{"compound": "Au2Se", "space_group": "Pn-3m, no. 224", "method": "r²SCAN+rVV10", "formation energy [eV/atom]": 0.11}
{"compound": "ScLu3O6", "space_group": "R-3, no. 148", "method": "HSE06", "net magnetic moment [μB/atom]": 0.00}